Simulation summary

HF in the presence of O=C(O)C(F)(F)C(F)(F)F at 3000 Pa and 120 °C by our DFT code (PBE-D3) (remark: the pressure is the additive's, beside 1,000 Pa of HF) → helper's saddle energy on nitride -0.66 eV, helper's share of the nitride's rate 0.98, helper's saddle energy on oxide 0.04 eV, log10 of the selectivity for nitride 8.06
HF/trifluoroacetic acid at 120 °C and 1000 Pa by PySCF (B3LYP, small basis) (remark: the pressure is the additive's, beside 1,000 Pa of HF) → helper's saddle energy on nitride -0.44 eV, helper's share of the nitride's rate 0.98, helper's saddle energy on oxide 0.11 eV, log10 of the selectivity for nitride 6.10
HF in the presence of O=C(O)CC(F)(F)F at 15000 Pa and 230 °C by PySCF (B3LYP, small basis) (remark: the pressure is the additive's, beside 1,000 Pa of HF) → helper's saddle energy on nitride -0.35 eV, helper's share of the nitride's rate 0.62, helper's saddle energy on oxide 0.05 eV, log10 of the selectivity for nitride 2.35
HF in the presence of O=C(O)C1(F)CC1 at 10000 Pa and 200 °C by our DFT code (PBE-D3) (remark: the pressure is the additive's, beside 1,000 Pa of HF) → helper's saddle energy on nitride -0.57 eV, helper's share of the nitride's rate 0.96, log10 of the nitride's etch rate in nm/min 0.73, log10 of the selectivity for nitride 4.93
HF in the presence of O=C(O)C(Cl)(Cl)Cl at 3000 Pa and 250 °C by B3LYP-D3(BJ) (remark: the pressure is the additive's, beside 1,000 Pa of HF) → helper's saddle energy on nitride -0.45 eV, helper's saddle energy on oxide 0.22 eV
HF in the presence of O=C(O)C(F)Cl at 20000 Pa and 245 °C by our DFT code (PBE-D3) (remark: the pressure is the additive's, beside 1,000 Pa of HF) → helper's saddle energy on nitride -0.60 eV, helper's share of the nitride's rate 0.91, helper's saddle energy on oxide -0.01 eV, log10 of the nitride's etch rate in nm/min 0.48, log10 of the selectivity for nitride 4.01
HF in the presence of CC(F)(F)C(=O)O at a temperature of 250 °C and a pressure of 10000 Pa by our DFT code (PBE-D3) (remark: the pressure is the additive's, beside 1,000 Pa of HF) → helper's saddle energy on nitride -0.55 eV, helper's share of the nitride's rate 0.60, helper's saddle energy on oxide 0.01 eV, log10 of the selectivity for nitride 3.31
HF in the presence of O=C(O)C1CC1 at 3000 Pa and 160 °C by B3LYP-D3(BJ) (remark: the pressure is the additive's, beside 1,000 Pa of HF) → helper's saddle energy on nitride -0.29 eV, helper's saddle energy on oxide 0.11 eV